First-principles data

formula & space group & system & method & result \\
\hline
AlSe & R3m & - & r2SCAN+rVV10 & mass density 3.52 g/cm³; energy relative to competing phases 11 meV per atom; cohesion energy 4.04 eV atom⁻¹ \\
Fe2Co3Al & Cmmm & - & r²SCAN & mass density 7.64 g/cm³; energy relative to competing phases 16 meV per atom; cohesion energy 4.84 eV atom⁻¹; electronic DOS g(E_F) 0.17 per eV per atom \\
chalcopyrite MgSiAs2 & - & temperature: 300 & Boltzmann equation in the hybrid HSE06 & mean phonon thermal conductivity at 300 K from Boltzmann transport with the HSE06 hybrid functional 19.97 W/m-K; smallest principal value of the HSE06 BTE lattice thermal conductivity tensor at 300 K 19.94 W/m-K; highest-to-lowest directional ratio of lattice thermal conductivity κ_l at 300 K obtained by solving the BTE with HSE06 1.00; avg. phonon linewidth/frequency (300 K, BTE, HSE06) 0.53 %; coherence (tunnelling) conductivity normalised to total κ_L at 300 K (HSE06 + BTE) 0.63 % \\
IrRhGd2 & Fm-3m & - & Meep, on r2SCAN & image contrast of the mask's dense lines 93.7 %; best focus (BF) difference between two pitches on the photomask 7.6 nm \\
10H-ZnS & - & - & HSE06 & largest principal value of the lattice thermal conductivity tensor at 300 K (HSE06, phonon BTE) 29.93 W/m-K \\
LuYO4 (001) surface & Cm & - & r2SCAN+rVV10 & surface energy per unit area 1.32 J m-2 \\
HfGeO4 & I41/a & - & G₀W₀@r2SCAN & hole complexity factor (G0W0) 2.8; G0W0 hole effective mass along the lightest direction 2.39 m_e; one-shot GW effective mass of holes in the heaviest direction 25.33 m_e; assured Fermi surface complexity factor for holes from G0W0 2.4; assured hole density-of-states effective mass (G0W0) 4.48 m_e \\
Co2ThGe2 & I4/mmm & - & r²SCAN & net magnetization 0.35 μB per atom \\
GaHf3C & Cmcm & - & r²SCAN & bulk elastic modulus 157 GPa \\
Ti2ScN2 & Immm & - & r2SCAN with the coupling to phonons & Sommerfeld constant γ from r2SCAN 9.98 mJ/(mol K²) \\
Sc5Sb3 & P63/mcm & - & r²SCAN & mass density 5.35 g/cm³; energy relative to competing phases 10 meV per atom; cohesion energy 4.42 eV atom⁻¹; electronic DOS g(E_F) 0.61 per eV per atom \\
TcAl & P4/nmm & - & phonons alone in r2SCAN, at 300 K & r2SCAN electron mean free path at 300 K, including any spin-orbit correction 28.5 nm; ρ_ph(300 K) 24.01 uOhm cm \\
Cu2ZnSnTe2Se2 & C2 & (22-1) surface & r2SCAN+rVV10 & surface energy per unit area 0.49 J m-2 \\
V3AlO9 & C2/c & - & r2SCAN+U & mass density 2.84 g/cm³; energy relative to competing phases 8 meV per atom \\
Ta2S3 & P21/m & - & r2SCAN+rVV10 & signed spin polarisation of the current (majority +, minority −) 0.00 %; RMS Fermi velocity v_F,rms 2.84 10⁵ m/s; min. plasma freq. over all directions 1.38 eV; bulk resistivity times mean free path, ρ_0λ 28.6 10⁻¹⁶ Ω m²; resistivity–mean free path product along the most favorable axis 17.0 10⁻¹⁶ Ω m²; resistivity scaling figure of merit ρ_0 × λ (worst axis) 61.8 10⁻¹⁶ Ω m² \\
CaIn2O4 & Pnma & - & r²SCAN & shear modulus G 71 GPa; E 183 GPa \\